{"formula": "Zr4Au3In", "sg": "P4/mmm, #123", "case": "neutral antisite In on the Zr sublattice (In_Zr), supercell size: 32 atoms", "xc": "DFT-LDA", "density of states within about 0.4 eV of the Fermi level [states/eV per atom]": 0.925}
{"formula": "Sn2GeSi5", "sg": "P3m1, #156", "xc": "B3PW91", "calculated widest gap near the Fermi level [eV]": 0.674, "calculated gap between filled and empty levels [eV]": 0.674}
{"formula": "Sr2ScPt4Zn3", "sg": "P-4m2, #115", "xc": "r²SCAN", "lattice constant a [Å]": 4.242, "lattice constant c [Å]": 11.20}
{"formula": "Mg3ZnW4O16", "sg": "C2", "xc": "GAM", "remark": "doubtful: it includes the strain energy of another functional's geometry", "energy of mixing from ZnWO4 and MgWO4 in the P2/c structure [meV/atom]": 0.020}